Calculated properties

crystal; space group; theory; remark; volume [Å^3/atom]
Ba2MgO3; Immm; HSE; doubtful: two programs disagree under PBEsol; 16.9